TiNiSi4 (P4/mmm) | r2SCAN | density of states within about 0.2 eV of the Fermi level: 0.350 states/eV per atom